Computed values

Formula  Symmetry  System  Theory  Result
SnPb  Pmma  -  WC  volume 38.6 Å³/atom
Cu₂AuBa₂  R-3m  -  r2SCAN  formation energy -0.20 eV/atom
ZrTiS6  Pm  +1.8% shear strain between [010] and [001]  r²SCAN+D3(BJ)-ATM  energy relative to the unstrained cell 0.371 meV/atom; shear stress 0.328 GPa
Cu₈Ru₃Ni  P-3m1  on the lattice of Co3NiCu8  HSEsol  calculated band gap 0.00 eV